Computed values

Crystal  System  Theory  Remark  net Sc growth per cycle at 400 °C [atoms/nm²]
thermal ALD of ScSi on Sc/Si-terminated ScSi(010) (axes c < a < b) from ScI₃, then SiHCl₃, then H₂  doses: 10 Pa for 2 s then 100 Pa for 10 s then 100 Pa for 10 s, with 5 s purges  a mean-field microkinetic model on rev-vdW-DF2 (worse than guessing on published processes)  this model missed its lab check; the model has no silicide that is richer in Si; some by-products' volatility is assumed; by-products leave only because the model's crowding weakens their binding; self-limited growth  0.19